crystal; case; functional; remark; Bader charge of Ne [e]; largest displacement of an atom of the glass [Å]; strain energy of the glass [eV]
non-crystalline LaAlO3; one Ne atom, most favorable site in one cell, center to nearest glass atom 2.56 Å before insertion, shortest contact after insertion 2.64 Å for Ne–O, no thermal motion; r2SCAN+rVV10; a learned potential made the glass; -0.05; 0.13; 0.05